First-principles data

HSE06 on r2SCAN geometries gives an In atom (bonded to 6 O; 3.41 Å from the defect) at interstitial H (charge +1; as a hydroxyl; nearest metals Ga at 2.4 Å, In at 2.6 Å, Ga at 2.7 Å, Ga at 3.1 Å and Ga at 3.2 Å) in a-InGaZnO (In:Ga:Zn = 3:2:1) (remark: such values missed their lab check, which had only other elements; a learned potential made the glass; includes a lasting rearrangement of the glass) a quadrupole coupling C_Q of ¹¹⁵In of 253 MHz.